First-principles data

| compound | system | method | remark | result |
|---|---|---|---|---|
| O-doped AlP (F-43m, 3.8×10²⁰ cm⁻³, 1.56% of P sites substituted) | periodic array of neutral dopants, at the undoped r2SCAN lattice, a competing form, site symmetry -43m | r2SCAN | not checked against measurements | ΔE relative to the most stable form with 3m site symmetry 0.42 eV; average first-shell distance around oxygen 2.108 Å; displacement Δr of O relative to the host lattice site 0.00 Å |
| 4H polytype of SiC (P6₃mc) with thallium substituted for 6.25% of its carbon atoms (3.0×10²¹ dopants per cm³) | periodic array of neutral dopants, site beside 4 Si (hexagonal), at the undoped r2SCAN lattice, a competing form, moved to the site beside 4 Si (quasi-cubic), site symmetry 3m | r2SCAN | not checked against measurements | ΔE relative to the most stable form with 3m site symmetry 0.19 eV; average first-shell distance around thallium 2.359 Å; length of the shortest bond to thallium 2.286 Å; maximum nearest-neighbour distance of Tl 2.384 Å; displacement Δr of Tl relative to the host lattice site 0.02 Å |